Simulation summary

With GGA-PBEsol, we obtain for tetragonal Au4FeGa2Mn (P4/mmm, #123) an enthalpy of formation of -0.02 eV per atom. Calculations on monoclinic RbHSe (rubidium hydroselenide) (P21/m, #11) with RPA@r2SCAN (remark: doubtful: it includes the strain energy of another functional's geometry) yield an enthalpy of formation of -0.83 eV per atom. Calculations on orthorhombic AsIn4PSb2 (Aem2, #39) with r2SCANh yield a calculated direct band gap of 0.490 eV. With SG4, we obtain for tetragonal SiV2 (I4/mcm, #140) an enthalpy of formation of -0.53 eV per atom. With r2SCAN+rVV10, we obtain for cubic PtN2 (platinum dinitride) (Pa-3, #205) ((111)-plane biaxial strain: -0.5%) an average volume per atom of 9.3 Å^3/atom. With r²SCAN, we obtain for Ba2TiSnO6 (P4/mmm) (+1.8% shear strain between [001] and [110]) (remark: doubtful) a hole effective mass (harmonic mean over directions) of 1.165 mₑ. With HSE, we obtain for rhombohedral F6InLi2Rb (R-3, #148) a calculated direct band gap of 7.779 eV. With r²SCAN, we obtain for tetragonal PdSb2Y (P4/nmm, #129) an average volume per atom of 23.6 Å^3/atom.